* NiGa (R-3m): PBEsol electronic density of states near the Fermi level (within about 0.4 eV) 0.446 states/eV per atom, highest Γ-point phonon frequency of the simulation cell 225.2 1/cm
* B2 NiAl (Pm-3m): LDA (VWN) electronic density of states near the Fermi level (within about 0.4 eV) 0.419 states/eV per atom
* Ti3RuOs2 (P-3m1): TPSS electronic density of states near the Fermi level (within about 0.4 eV) 0.233 states/eV per atom, energy of mixing ΔE_mix (reference states: TiOs and TiRu, both in space group Pm-3m) -0.568 meV/atom
* Nb: r2SCAN electronic density of states near the Fermi level (within about 0.4 eV) 1.296 states/eV per atom
* BaCdO2 (P4/mmm): PBEsol (remark: doubtful) electronic density of states near the Fermi level (within about 0.4 eV) 0.116 states/eV per atom
* TaTiC2 (P4/nmm), superlattice period 2 + 2: PBEsol electronic density of states near the Fermi level (within about 0.4 eV) 0.264 states/eV per atom
* ZrAl (P4/mmm): PBEsol electronic density of states near the Fermi level (within about 0.4 eV) 0.728 states/eV per atom, G_VRH 58.77 GPa, E_VRH 149.8 GPa, highest Γ-point phonon frequency of the simulation cell 312.6 1/cm, ν_VRH 0.275, longitudinal wave velocity of the polycrystalline aggregate 6.017 km/s
* hexagonal HfB2: TPSS electronic density of states near the Fermi level (within about 0.4 eV) 0.087 states/eV per atom
* Pd: PBE (remark: doubtful) electronic density of states near the Fermi level (within about 0.4 eV) 1.676 states/eV per atom
* Sn3WO8 (Immm): PBEsol electronic density of states near the Fermi level (within about 0.4 eV) 0.228 states/eV per atom, G_VRH 80.74 GPa, E_VRH 207.7 GPa, highest Γ-point phonon frequency of the simulation cell 676.4 1/cm, ν_VRH 0.286, longitudinal wave velocity of the polycrystalline aggregate 5.990 km/s
* Ru3Ir (Pm-3m): LDA electronic density of states near the Fermi level (within about 0.4 eV) 0.961 states/eV per atom
* TiInN2 (P4/nmm), superlattice period 2 + 2: PBEsol electronic density of states near the Fermi level (within about 0.4 eV) 0.258 states/eV per atom, G_VRH 131.2 GPa, E_VRH 326.0 GPa, ν_VRH 0.242, longitudinal wave velocity of the polycrystalline aggregate 7.336 km/s, isotropic aggregate VS 4.280 km/s